DFT results

Calculations on K2AuBr4 (P4/mmm) with WC yield an electronic DOS in a window of about ±0.4 eV centered on the Fermi energy of 0.311 states/eV per atom.

With DFT-PBEsol, we obtain for Cs2AgCuBrCl5 (Fmm2) a computed energy gap of 0.00 eV.

Calculations on a (110) slab of PtGe2 (approximately 11 Å thick, with Ni on the outermost Pt sites) with DFT-PBEsol yield an electronic DOS in a window of about ±0.2 eV centered on the Fermi energy of 0.370 states/eV per atom.

Calculations on the (101) surface of La4RhPd (P4/mcc) (7.1 Å film) with DFT-r2SCAN yield an E_surf of 0.79 J/m2.

With r²SCAN+D3(BJ)-ATM, we obtain for Mg2InN (R-3m) an average volume per atom of 16.7 Å3/atom.

Calculations on a neutral P interstitial in La4SbP2Se (P2/m) (32-atom cell) with DFT-r2SCAN yield an electronic DOS in a window of about ±0.4 eV centered on the Fermi energy of 0.324 states/eV per atom.

With DFT-HSE06, we obtain for Se substituting for As (next to 2 Cu and 2 Ge) in CuGe2As3 (Cm) (1 in 15) (remark: doubtful: it includes the strain energy of another functional's geometry) a substitution energy of 0.13 eV.

Calculations on Sr2ScAgTe4 (P2/m) with DFT-PBEsol yield a G_VRH of 20.55 GPa, a polycrystalline Young's modulus (Hill) of 53.69 GPa, a highest Gamma-point phonon wavenumber of the calculated cell of 208.0 cm⁻¹, a Poisson's ratio (Hill) of 0.306, a polycrystalline longitudinal sound velocity of 3.584 km/s and a polycrystalline shear wave velocity of 1.895 km/s.

Calculations on a neutral Xe_i center in Ga2AlTe3 (C2/m) (36 atoms per supercell, pure elements as reference) with rVV10 yield an E_f of 3.36 eV.

Calculations on Nb2Te3 (010) (P21/m) (3.6 Å thick) with optPBE-vdW (remark: doubtful: it includes the strain energy of another functional's geometry) yield an E_surf of 0.66 J/m2.

Calculations on Ti3Mo2Pt (010) (Cmmm) (19.9 Å thick) with DFT-HSE06 (remark: doubtful: it includes the strain energy of another functional's geometry) yield an E_surf of 2.36 J/m2.

Calculations on a Pd_Co center in ErCoIn5 (P4/mmm) (1 in every 4 substituted) with DFT-PBEsol (remark: doubtful) yield a substitution energy of -1.30 eV.

Calculations on a neutral v_Ba center (19-fold site) in Ba2PdAuAl4 (Amm2) (32-site supercell) with DFT-r2SCAN yield an electronic DOS in a window of about ±0.4 eV centered on the Fermi energy of 0.464 states/eV per atom.

With DFT-HSE06, we obtain for Y5SiSe4 (100) (I4/m) (13.6 Å thick) a computed energy gap of 0.00 eV.

Calculations on SrYAuSe3 (010) (P21/m) (10.2 Å thick) with DFT (LDA) yield an electron affinity (EA) of 4.31 eV.

With DFT-r2SCAN, we obtain for a P_Se center (next to 2 Ge, 3 Li and 1 Zr) in Li2GeZrSe4 (P2/m) (25% P substitution) a lattice parameter a of 6.738 Å, a lattice parameter b of 3.756 Å, a unit cell dimension c of 6.763 Å, an average bond length at the dopant site (6 nearest neighbors) of 2.697 Å and a change in cell volume per atom of -4.007 %.

Calculations on a neutral v_Rh center in FeRhNi2 (P4/mmm) (32-site supercell) with DFT-PBEsol yield an electronic DOS in a window of about ±0.4 eV centered on the Fermi energy of 1.025 states/eV per atom, a spin polarisation of the electronic states near the Fermi level of -14.70 %, a total magnetic moment per cell of 37.55 Bohr magnetons and a highest spin magnetic moment among all atomic sites of 2.972 Bohr magnetons.

Calculations on a 2D slab of SbSe2 (R-3m) (1L nanosheet) with HSE06+D3(BJ) yield a computed energy gap of 0.00 eV.

With SG4, we obtain for Cu2NiAsS4 (I-42m) an electronic DOS in a window of about ±0.4 eV centered on the Fermi energy of 0.569 states/eV per atom.

With DFT-r2SCAN, we obtain for MgScRhPt (110) (F-43m) (4.5 Å thick) an E_surf of 1.49 J/m2.

Calculations on the (10-10) surface of CaCuAs (P-62m) (17.5 Å film) with DFT-r2SCAN (remark: doubtful) yield an E_vac − E_F of 2.37 eV.

With HSE03, we obtain for TaRh2Al (110) (P4/mmm) (4.1 Å thick) (remark: doubtful: it includes the strain energy of another functional's geometry) an E_surf of 2.49 J/m2.

Calculations on Nb4Co5Sb5 (I-4) with DFT-r2SCAN yield a lattice parameter a of 9.274 Å and a unit cell dimension c of 5.919 Å.

Calculations on Ag12AlSn3 (P4/mmm) with DFT-HSE06 (remark: doubtful) yield an electronic DOS in a window of about ±0.4 eV centered on the Fermi energy of 0.238 states/eV per atom.

With DFT-HSE06, we obtain for InGa3Al2N6 (10-10) (P31m) (14.5 Å thick) an ionization potential of 6.65 eV.

Calculations on Ir5Pt (101) (P4/mmm) (10.6 Å thick) with MS-PBEl yield an E_vac − E_F of 5.06 eV.

With HISS, we obtain for MnCu3Al4 (110) (P4/mmm) (6.2 Å thick) an electronic DOS in a window of about ±0.2 eV centered on the Fermi energy of 0.238 states/eV per atom, a spin polarisation of the electronic states near the Fermi level of -26.03 % and a highest spin magnetic moment among all atomic sites of 4.267 Bohr magnetons.

With HSE03, we obtain for Nb11Mo (010) (Cmmm) (20.8 Å thick) an electronic DOS in a window of about ±0.2 eV centered on the Fermi energy of 1.172 states/eV per atom.

Calculations on CaScPt2Al (100) (I-4m2) (10.4 Å thick) with rev-vdW-DF2 yield an electronic DOS in a window of about ±0.2 eV centered on the Fermi energy of 0.564 states/eV per atom.

With SCAN+rVV10, we obtain for a neutral Ti_i center in Hf2TiGeO8 (P2) (36-site supercell) a total magnetic moment per cell of 2 Bohr magnetons and a highest spin magnetic moment among all atomic sites of 0.866 Bohr magnetons.

Calculations on a Zn_Ag center in La2Ag2O5 (C2/m) (1 in every 8 substituted) with DFT-HSE06 (remark: doubtful: it includes the strain energy of another functional's geometry) yield a substitution energy of -2.81 eV.

With DFT-r2SCAN, we obtain for SrMgAuAg (11-20) (R3m) (14.0 Å thick) an electronic DOS in a window of about ±0.2 eV centered on the Fermi energy of 0.440 states/eV per atom.